Simulation summary

Within hybrid DFT (HSE06), Cl_O in monoclinic zirconia (space group P21/c) (charge +2, spin 1/2, on the O site with 3 Zr at a mean 2.09 Å, about C1 symmetry, nucleus: Zr with 7 O at 2.05 to 2.31 Å, 2.15 Å from the atom with the most spin) (remark: this charge is never the stable one; the isotropic part is numerically unsure by about 3 MHz; the isotropic part lacks core polarization) is found to have an isotropic ⁹¹Zr hyperfine coupling a of 10.6 MHz.